DFT results

RPBE predicts that RuNiAl2 (P4/mmm) (+1.6% strain along the [001] axis, no transverse cell relaxation) (remark: without LO-TO splitting) has a top optical phonon of 347 cm⁻¹. PET-MAD-S 1.6 (machine-learned potential) predicts that TiWO5 (Amm2) (remark: without LO-TO splitting) has a top optical phonon of 870 cm⁻¹.